Computed values

Compound  Symmetry  Case  Functional  Result
Ca2 Pt4 Sn1 Zn3  P-4m2, No. 115  -  PBEsol  D(E) averaged from about 0.4 eV below to about 0.4 eV above EF 0.365 states/eV per atom
(001)-oriented Cu1 Ni1 surface  C2/m, No. 12  film thickness 15.4 Å  LDA  magnetic moment per atom 0.09 μ_B/atom